[r²SCAN] ZrVP in Pnma, No. 62: solar absorption efficiency of a flat surface = 43 %, LSPR quality factor −ε′/ε″ (λ = 450 nm) = 0.00, reflectance (450 nm) = 50 %, reflectivity difference ΔR between polarisations at λ = 450 nm = 3 points
[r2SCAN+rVV10] ScTh2Te4 in C2/m: solar absorption efficiency of a flat surface = 64 %, LSPR quality factor −ε′/ε″ (λ = 633 nm) = 0.00, reflectance (633 nm) = 28 %, daylight transmittance at a film thickness of 200 nm = 1 %, reflectivity difference ΔR between polarisations at λ = 633 nm = 5 points, ratio of the second-largest to the largest principal plasma energy = 0.88
[r²SCAN] LiMg2Ga in Fm-3m, No. 225: solar absorption efficiency of a flat surface = 35 %, LSPR quality factor −ε′/ε″ (λ = 250 nm) = 3.03, reflectance (250 nm) = 81 %, daylight transmittance at a film thickness of 10 nm = 5 %
[r²SCAN] CaMg2Pt2 in I4/mmm: solar absorption efficiency of a flat surface = 41 %, LSPR quality factor −ε′/ε″ (λ = 633 nm) = 0.00, reflectance (633 nm) = 46 %, daylight transmittance at a film thickness of 10 nm = 28 %, reflectivity difference ΔR between polarisations at λ = 633 nm = 4 points, ratio of the second-largest to the largest principal plasma energy = 0.63
[r²SCAN] CaPdPtGe2 in I-4m2: solar absorption efficiency of a flat surface = 38 %, LSPR quality factor −ε′/ε″ (λ = 633 nm) = 0.51, reflectance (633 nm) = 54 %, daylight transmittance at a film thickness of 10 nm = 48 %, reflectivity difference ΔR between polarisations at λ = 633 nm = 21 points, ratio of the second-largest to the largest principal plasma energy = 0.97
[r²SCAN] SrCa2Rh in Cmcm, No. 63: solar absorption efficiency of a flat surface = 43 %, LSPR quality factor −ε′/ε″ (λ = 633 nm) = 0.36, reflectance (633 nm) = 56 %, daylight transmittance at a film thickness of 10 nm = 38 %, reflectivity difference ΔR between polarisations at λ = 633 nm = 6 points, imaginary part of the interband dielectric function averaged over 800–2500 nm = 26.2
[r²SCAN] MgPtAl in P4/nmm, No. 129: solar absorption efficiency of a flat surface = 24 %, LSPR quality factor −ε′/ε″ (λ = 800 nm) = 1.32, reflectance (800 nm) = 82 %, daylight transmittance at a film thickness of 10 nm = 31 %, reflectivity difference ΔR between polarisations at λ = 800 nm = 2 points, ratio of the second-largest to the largest principal plasma energy = 1
[r2SCAN+rVV10] KBaCu2P2 in P-3m1, No. 164: solar absorption efficiency of a flat surface = 60 %, LSPR quality factor −ε′/ε″ (λ = 633 nm) = 0.00, reflectance (633 nm) = 38 %
[r2SCAN+rVV10] NaLiIn2 in P4/mmm: solar absorption efficiency of a flat surface = 15 %, LSPR quality factor −ε′/ε″ (λ = 532 nm) = 4.14, reflectance (532 nm) = 66 %, daylight transmittance at a film thickness of 10 nm = 51 %, reflectivity difference ΔR between polarisations at λ = 532 nm = 81 points, ratio of the second-largest to the largest principal plasma energy = 1
[r²SCAN] CaMgB4 in P6/mmm: solar absorption efficiency of a flat surface = 44 %, LSPR quality factor −ε′/ε″ (λ = 633 nm) = 0.64, reflectance (633 nm) = 52 %, daylight transmittance at a film thickness of 10 nm = 60 %, reflectivity difference ΔR between polarisations at λ = 633 nm = 6 points
[r2SCAN+rVV10] BaMg4Si2 in P42/mnm: solar absorption efficiency of a flat surface = 46 %, LSPR quality factor −ε′/ε″ (λ = 1550 nm) = 0.15, reflectance (1550 nm) = 58 %, daylight transmittance at a film thickness of 10 nm = 21 %, reflectivity difference ΔR between polarisations at λ = 1550 nm = 17 points, ratio of the second-largest to the largest principal plasma energy = 1
[r²SCAN] Li3Cu2P2 in P3m1, No. 156: solar absorption efficiency of a flat surface = 58 %, LSPR quality factor −ε′/ε″ (λ = 633 nm) = 0.00, reflectance (633 nm) = 26 %, daylight transmittance at a film thickness of 10 nm = 71 %, reflectivity difference ΔR between polarisations at λ = 633 nm = 7 points, ratio of the second-largest to the largest principal plasma energy = 1
[r2SCAN+rVV10] eta-Ti3N2 in R-3m: solar absorption efficiency of a flat surface = 41 %, LSPR quality factor −ε′/ε″ (λ = 633 nm) = 0.10, reflectance (633 nm) = 57 %
[r²SCAN] CaAu3Ge in P4/nmm, No. 129: solar absorption efficiency of a flat surface = 35 %, LSPR quality factor −ε′/ε″ (λ = 250 nm) = 0.08, reflectance (250 nm) = 35 %, daylight transmittance at a film thickness of 10 nm = 33 %
[r2SCAN+rVV10] In3SbTe2 in P-3m1: solar absorption efficiency of a flat surface = 40 %, LSPR quality factor −ε′/ε″ (λ = 532 nm) = 0.00, reflectance (532 nm) = 60 %, daylight transmittance at a film thickness of 10 nm = 16 %
[r²SCAN] PtZnGe in F-43m: solar absorption efficiency of a flat surface = 25 %, LSPR quality factor −ε′/ε″ (λ = 633 nm) = 2.38, reflectance (633 nm) = 82 %, daylight transmittance at a film thickness of 10 nm = 54 %
[r2SCAN+rVV10] Ba2MgGe2 in P4/mbm, No. 127: solar absorption efficiency of a flat surface = 57 %, LSPR quality factor −ε′/ε″ (λ = 555 nm) = 0.00, reflectance (555 nm) = 43 %, daylight transmittance at a film thickness of 10 nm = 29 %, reflectivity difference ΔR between polarisations at λ = 555 nm = 8 points, ratio of the second-largest to the largest principal plasma energy = 1
[r²SCAN] ScZr3S6 in C2/m, No. 12: solar absorption efficiency of a flat surface = 61 %, daylight transmittance at a film thickness of 200 nm = 3 %
[r²SCAN] LiMg2Sn in I4/mmm, No. 139: solar absorption efficiency of a flat surface = 39 %, LSPR quality factor −ε′/ε″ (λ = 250 nm) = 2.17, reflectance (250 nm) = 75 %, daylight transmittance at a film thickness of 10 nm = 13 %
[r²SCAN] ZrPt2Zn in Fm-3m, No. 225: solar absorption efficiency of a flat surface = 35 %, LSPR quality factor −ε′/ε″ (λ = 633 nm) = 0.76, reflectance (633 nm) = 55 %, daylight transmittance at a film thickness of 10 nm = 53 %, reflectivity difference ΔR between polarisations at λ = 633 nm = 0 points, ratio of the second-largest to the largest principal plasma energy = 1
[r²SCAN] Ni3PS4 in C2, No. 5, wavelength: 633, thickness: 200: solar absorption efficiency of a flat surface = 56 %, daylight transmittance at a film thickness of 200 nm = 0.0 %, bandwidth of hyperbolic dispersion = 0.00 eV, reflectivity difference ΔR between polarisations at λ = 633 nm = 3 points
[r²SCAN] Li2PdSn2 in I41/amd, No. 141: solar absorption efficiency of a flat surface = 32 %, LSPR quality factor −ε′/ε″ (λ = 633 nm) = 1.18, reflectance (633 nm) = 67 %, daylight transmittance at a film thickness of 10 nm = 56 %, reflectivity difference ΔR between polarisations at λ = 633 nm = 13 points, ratio of the second-largest to the largest principal plasma energy = 1
[r²SCAN] Y2Os3Be in R-3m: solar absorption efficiency of a flat surface = 36 %, LSPR quality factor −ε′/ε″ (λ = 450 nm) = 0.18, reflectance (450 nm) = 54 %, reflectivity difference ΔR between polarisations at λ = 450 nm = 9 points
[r²SCAN] PdGaAl in F-43m: solar absorption efficiency of a flat surface = 19 %, LSPR quality factor −ε′/ε″ (λ = 633 nm) = 4.41, reflectance (633 nm) = 90 %, daylight transmittance at a film thickness of 10 nm = 57 %, reflectivity difference ΔR between polarisations at λ = 633 nm = 0 points, ratio of the second-largest to the largest principal plasma energy = 1
[r²SCAN] LiBaIn3 in I-4m2: solar absorption efficiency of a flat surface = 46 %, LSPR quality factor −ε′/ε″ (λ = 250 nm) = 0.89, reflectance (250 nm) = 55 %, daylight transmittance at a film thickness of 10 nm = 26 %, reflectivity difference ΔR between polarisations at λ = 250 nm = 8 points, ratio of the second-largest to the largest principal plasma energy = 0.90
[r²SCAN] HfNbP in Pnma, No. 62: solar absorption efficiency of a flat surface = 44 %, LSPR quality factor −ε′/ε″ (λ = 450 nm) = 0.01, reflectance (450 nm) = 52 %, reflectivity difference ΔR between polarisations at λ = 450 nm = 1 points
[r2SCAN+rVV10] BaCu2Sb2 in I4/mmm, No. 139: solar absorption efficiency of a flat surface = 51 %, LSPR quality factor −ε′/ε″ (λ = 1550 nm) = 1.08, reflectance (1550 nm) = 64 %, daylight transmittance at a film thickness of 10 nm = 26 %, reflectivity difference ΔR between polarisations at λ = 1550 nm = 52 points, ratio of the second-largest to the largest principal plasma energy = 1
[r²SCAN] Sc2AlSi2 in P4/mbm, No. 127: solar absorption efficiency of a flat surface = 47 %, LSPR quality factor −ε′/ε″ (λ = 633 nm) = 0.00, reflectance (633 nm) = 50 %, daylight transmittance at a film thickness of 10 nm = 18 %, reflectivity difference ΔR between polarisations at λ = 633 nm = 5 points, imaginary part of the interband dielectric function averaged over 800–2500 nm = 26.0
[r2SCAN+rVV10] NbPd2 in Immm, No. 71: solar absorption efficiency of a flat surface = 40 %, LSPR quality factor −ε′/ε″ (λ = 633 nm) = 0.00, reflectance (633 nm) = 56 %, daylight transmittance at a film thickness of 10 nm = 20 %, reflectivity difference ΔR between polarisations at λ = 633 nm = 11 points, imaginary part of the interband dielectric function averaged over 800–2500 nm = 25.9
[r2SCAN+rVV10] LuTe3 in P4/nmm, No. 129: solar absorption efficiency of a flat surface = 42 %, LSPR quality factor −ε′/ε″ (λ = 633 nm) = 1.28, reflectance (633 nm) = 65 %, daylight transmittance at a film thickness of 10 nm = 74 %, reflectivity difference ΔR between polarisations at λ = 633 nm = 57 points
[r²SCAN] Lu3Pd2CuAl3 in P-62m: solar absorption efficiency of a flat surface = 38 %, LSPR quality factor −ε′/ε″ (λ = 532 nm) = 0.18, reflectance (532 nm) = 56 %, daylight transmittance at a film thickness of 10 nm = 25 %
[r²SCAN] Zr3InC in Pm-3m, No. 221: solar absorption efficiency of a flat surface = 50 %, LSPR quality factor −ε′/ε″ (λ = 633 nm) = 0.00, reflectance (633 nm) = 46 %, daylight transmittance at a film thickness of 10 nm = 20 %, reflectivity difference ΔR between polarisations at λ = 633 nm = 0 points, imaginary part of the interband dielectric function averaged over 800–2500 nm = 17.7